Computed values

Compound & Symmetry & System & Theory & Volume per atom [Å³ per atom] \\
\hline
monoclinic Rb$_{2}$BiO$_{3}$ & C2 & - & r2SCAN & 18.9 \\
BaLaAlTiO6 & F-43m & - & r2SCAN & 11.8 \\
cubic Rb$_{2}$FeCl$_{6}$ & Fm$\bar{3}$m & - & r²SCAN+U & 26.9 \\
orthorhombic Ba$_{2}$Pt$_{2}$Sn & Fdd2 & - & r2SCAN & 28.0 \\
orthorhombic TlBaBiSnTe$_{5}$ & Cmc2$_{1}$ & - & r²SCAN+rVV10 & 36.2 \\
hexagonal Zr$_{2}$I$_{3}$Br$_{3}$ & P$\bar{6}$2m & spin-restricted & HSEsol & 37.9 \\
tetragonal CsTaN$_{2}$ & I$\bar{4}$2d & - & r2SCAN & 21.3 \\
tetragonal LiMnS$_{2}$ & I4$_{1}$/amd & - & r²SCAN+rVV10 & 15.9 \\
tetragonal CdAl$_{2}$GeN$_{4}$ & I$\bar{4}$2m & - & r2SCAN & 11.7 \\
cubic GdMgRh$_{2}$ & Fm$\bar{3}$m & - & PBE & 18.0 \\
orthorhombic Cr$_{3}$ReB$_{2}$ & Pmc2$_{1}$ & - & r2SCAN & 9.9 \\
orthorhombic Hf$_{3}$Ni$_{3}$Sb$_{4}$ & Amm2 & - & r²SCAN+rVV10 & 21.1 \\